First-principles data

Q: What does HSE06+SOC give for conduction electrons in BaSr$_2$S$_3$ (P$\bar{3}$m1)?
A: The Seebeck coefficient at 600 K (doping 1e+18 per cm³) is -589 μV/K, the Seebeck coefficient at 600 K (doping 1e+19 per cm³) is -391 μV/K, the Seebeck coefficient at 600 K (doping 1e+20 per cm³) is -202 μV/K and the Seebeck coefficient at 600 K (doping 1e+21 per cm³) is -60 μV/K.

Task: estimate the HSE06+SOC result for electrons in Sr3AgSbO6 (R-3c).
Answer: Seebeck coefficient at 600 K (doping 1e+18 per cm³) -458 μV/K, Seebeck coefficient at 600 K (doping 1e+19 per cm³) -264 μV/K and Seebeck coefficient at 600 K (doping 1e+20 per cm³) -100 μV/K

Task: estimate the HSE06+SOC result for positive charge carriers (holes) in LaAg$_5$F$_8$ (I$\bar{4}$m2) (remark: The holes are so heavy that they may hop rather than move in bands, which the calculation assumes).
Answer: Seebeck coefficient at 600 K (doping 1e+18 per cm³) 802 μV/K, Seebeck coefficient at 600 K (doping 1e+19 per cm³) 604 μV/K, Seebeck coefficient at 600 K (doping 1e+20 per cm³) 405 μV/K and Seebeck coefficient at 600 K (doping 1e+21 per cm³) 204 μV/K

Q: What does r²SCAN+SOC give for conduction electrons in monoclinic double perovskite Sr$_2$YNbO$_6$?
A: The Seebeck coefficient at 600 K (doping 1e+18 per cm³) is -706 μV/K, the Seebeck coefficient at 600 K (doping 1e+19 per cm³) is -509 μV/K, the Seebeck coefficient at 600 K (doping 1e+20 per cm³) is -321 μV/K and the Seebeck coefficient at 600 K (doping 1e+21 per cm³) is -156 μV/K.

Task: estimate the HSE06+SOC result for conduction electrons in CsLiBr$_2$ (P4/nmm).
Answer: Seebeck coefficient at 600 K (doping 1e+18 per cm³) -450 μV/K, Seebeck coefficient at 600 K (doping 1e+19 per cm³) -257 μV/K and Seebeck coefficient at 600 K (doping 1e+20 per cm³) -96 μV/K

Task: estimate the r²SCAN+SOC result for conduction electrons in β-SrSi$_2$ (remark: The undoped crystal's own electrons and holes change the coefficient by 10 μV/K or more up to 10²¹ per cm³ at 300 K, up to 10²¹ at 600 K and up to 10²¹ at 900 K, and the second set's often at heavier doping and lower temperature too. Those values hang on the overlap, and on giving electrons and holes the same relaxation time. r2SCAN can close a real gap. HSE06 gives these bands no gap).
Answer: Seebeck coefficient at 600 K (doping 1e+18 per cm³) -2 μV/K, Seebeck coefficient at 600 K (doping 1e+19 per cm³) -2 μV/K, Seebeck coefficient at 600 K (doping 1e+20 per cm³) -2 μV/K and Seebeck coefficient at 600 K (doping 1e+21 per cm³) -3 μV/K

Task: estimate the HSE06+SOC result for positive charge carriers (holes) in PdSnSe$_4$ (C2/m).
Answer: Seebeck coefficient at 600 K (doping 1e+18 per cm³) 104 μV/K, Seebeck coefficient at 600 K (doping 1e+19 per cm³) 232 μV/K and Seebeck coefficient at 600 K (doping 1e+20 per cm³) 98 μV/K

Q: What does HSE06+SOC give for electrons in SiO2 (I-42d)?
A: The Seebeck coefficient at 600 K (doping 1e+18 per cm³) is -506 μV/K, the Seebeck coefficient at 600 K (doping 1e+19 per cm³) is -310 μV/K and the Seebeck coefficient at 600 K (doping 1e+20 per cm³) is -133 μV/K.

Q: What does HSE06+SOC give for conduction electrons in RuAsP (Pmn2$_1$)?
A: The Seebeck coefficient at 600 K (doping 1e+18 per cm³) is -590 μV/K, the Seebeck coefficient at 600 K (doping 1e+19 per cm³) is -393 μV/K, the Seebeck coefficient at 600 K (doping 1e+20 per cm³) is -207 μV/K and the Seebeck coefficient at 600 K (doping 1e+21 per cm³) is -69 μV/K.

Q: What does r²SCAN+SOC give for conduction electrons in B$_6$O (R$\bar{3}$m)?
A: The Seebeck coefficient at 600 K (doping 1e+18 per cm³) is -441 μV/K, the Seebeck coefficient at 600 K (doping 1e+19 per cm³) is -248 μV/K and the Seebeck coefficient at 600 K (doping 1e+20 per cm³) is -89 μV/K.

Task: estimate the r²SCAN+SOC result for holes in CuYSrTe2S (Cmcm, No. 63) (remark: The undoped crystal's own electrons and holes change the coefficient by 10 μV/K or more up to 10¹⁸ per cm³ at 900 K, and the second set's often at heavier doping and lower temperature too. Those values hang on the gap, and on giving electrons and holes the same relaxation time. r2SCAN usually makes a gap too narrow. HSE06 gives these bands a gap of 1.04 eV).
Answer: Seebeck coefficient at 600 K (doping 1e+18 per cm³) 553 μV/K, Seebeck coefficient at 600 K (doping 1e+19 per cm³) 361 μV/K, Seebeck coefficient at 600 K (doping 1e+20 per cm³) 188 μV/K and Seebeck coefficient at 600 K (doping 1e+21 per cm³) 60 μV/K

Task: estimate the HSE06+SOC result for conduction electrons in Rb$_3$BAs$_2$ (C2/c).
Answer: Seebeck coefficient at 600 K (doping 1e+18 per cm³) -531 μV/K, Seebeck coefficient at 600 K (doping 1e+19 per cm³) -338 μV/K, Seebeck coefficient at 600 K (doping 1e+20 per cm³) -182 μV/K and Seebeck coefficient at 600 K (doping 1e+21 per cm³) -68 μV/K